Q: What does r²SCAN give for BLaRh3Si in Cmcm?
A: The number of 5d electrons per lanthanum atom in filled states is 1.9, the EF-referenced center of mass of the occupied La 5d partial DOS is -2.80 eV, the number of 4f electrons per lanthanum atom in filled states is 0.2, the EF-referenced center of mass of the occupied La 4f partial DOS is -1.87 eV, the number of 4d electrons per rhodium atom in filled states is 8.3 and the EF-referenced center of mass of the occupied Rh 4d partial DOS is -3.02 eV.

Q: What does r²SCAN give for Cu3F2Se2 in P2_1/c?
A: The Cu 3d partial density of states at the Fermi level per eV per Cu atom is 0.12, the Se 4p partial density of states at the Fermi level per eV per Se atom is 0.23 and the F 2p partial density of states at the Fermi level per eV per F atom is 0.030.

Task: estimate the r²SCAN+rVV10 result for AsLa4PSb2 in P2/m.
Answer: bulk modulus B0 65 GPa

Task: estimate the r²SCAN result for CoRhSc2 in P4/mmm.
Answer: Sc 3d partial density of states at the Fermi level per eV per Sc atom 0.20, Co 3d partial density of states at the Fermi level per eV per Co atom 0.11 and Rh 4d partial density of states at the Fermi level per eV per Rh atom 0.18

Task: estimate the r²SCAN + spin-orbit coupling result for BiLaOS2 in P4/nmm.
Answer: hole-band spin splitting 0.00 meV, valence-band spin-splitting constant 0.00 eV Å, spin-splitting energy ΔE (CB) 0.00 meV and linear spin-splitting coefficient of the conduction band 0.00 eV Å

Task: estimate the r²SCAN result for Ca5Cu2Sn5 in Immm.
Answer: volume 25.6 A^3/atom

Q: What does HSE give for PS2Se2Y in P-1?
A: The calculated lowest direct bandgap is 2.24 eV and the calculated band gap in the presence of spin-orbit coupling is 2.21 eV.

Q: What does r²SCAN+rVV10 give for Cl4LaRa in C2/c?
A: The Ra 6d partial density of states at the Fermi level per eV per Ra atom is 0.010, the La 5d partial density of states at the Fermi level per eV per La atom is 0.18, the La 4f partial density of states at the Fermi level per eV per La atom is 0.14 and the Cl 3p partial density of states at the Fermi level per eV per Cl atom is 0.002.

Q: What does r²SCAN+rVV10 give for IP7Sr2 in P2_13?
A: The E_above_hull is 0.0 meV/atom, the cohesive energy per atom is 3.83 eV atom⁻¹, the calculated density is 3.50 g/cm³ and the formation energy E_f calculated with spin–orbit coupling (SOC) is -0.809 eV atom⁻¹.

Q: What does r²SCAN+rVV10 shifted to the HSE06 gap give for K3La2PrS6 in C2/m?
A: The long-wavelength refractive index is 2.15, the high-frequency dielectric constant ε∞ is 4.61, the real part of the complex refractive index at 589 nm is 2.25, the long-wavelength birefringence is 0.118, the birefringence at a wavelength of 589 nm is 0.146 and the Abbe number is 14.

Q: What does r²SCAN + spin-orbit coupling give for VPt6Au in P4/mmm?
A: The m_orb(V) for M ∥ c is 0.070 Bohr magnetons and the V orbital moment for magnetization along the a axis is 0.081 Bohr magnetons.

Q: What does r²SCAN give for Co2AlSi in P4/mmm?
A: The volume is 10.9 A^3/atom.

Q: What does r²SCAN give for LaPt2Zn4 in P4_2/mnm?
A: The volume is 17.6 A^3/atom.

Q: What does r²SCAN+rVV10 shifted to the HSE06 gap give for BaCaS2 in R-3m?
A: The optical absorption edge at 1 μm⁻¹ (direct transitions only) is 3.52 eV, the calculated absorption onset energy minus bandgap is 0.49 eV, the optical absorption edge at 10 μm⁻¹ (direct transitions only) is 3.70 eV, the direct absorption coefficient at 589 nm is 0.00 per μm and the η_max of an ideal 0.5 μm thick solar cell (direct transitions only) is 1.0 %.

Task: estimate the r²SCAN result for Rh5Pt6Cu in Immm.
Answer: closest Pt–Cu contact distance 2.71 Å, closest Rh–Pt contact distance 2.72 Å and shortest Rh–Rh bond length 2.72 Å

Task: estimate the r²SCAN result for Bi2NaO4Rb in C2.
Answer: volume 20.2 A^3/atom

Task: estimate the r²SCAN result for PtSSn in P2_13.
Answer: CBM effective mass 1.60 m_0

Task: estimate the r²SCAN result for Fr2K4O5Zn2 in C2/m.
Answer: principal component of the electric field gradient at the francium site -25.8 ×10²¹ V/m², Fr quadrupolar asymmetry parameter ηQ 0.41, principal component of the electric field gradient at the zinc site 20.3 ×10²¹ V/m², Zn quadrupolar asymmetry parameter ηQ 0.28, magnitude of the Zn quadrupole coupling constant 60.0 MHz and position of the highest-frequency peak in the zinc NQR spectrum 17.7 MHz

Task: estimate the r²SCAN+rVV10 result for NH4CdPO4·H2O in Pnma.
Answer: mh* (DOS) 8.9 m_0, valence band effective density of states Nv at 300 K 6.7e+20 cm⁻³ and VB1–VB2 splitting 0.00 eV

Task: estimate the r²SCAN result for GdI3O9 in P2_1/c.
Answer: CBM effective mass 3.80 m_0

Q: What does HSE give for Zr5Ti7O24 in Pc?
A: The calculated Eg is 4.84 eV.

Task: estimate the r²SCAN + spin-orbit coupling result for GdYF6 in P-6.
Answer: total spin magnetisation (μ₀M_spin) 0.74 T

Task: estimate the r²SCAN+U result for RaCoF6 in C2/m.
Answer: volume 14.3 A^3/atom

Task: estimate the r²SCAN result for BaMoTeO5F2 in P21/c.
Answer: hole effective mass mh* at 12° from [001] 1.4 m_0, mh* (∥ b) 2.0 m_0 and effective hole mass along a direction tilted 12° from the normal to the b–c plane 6.7 m_0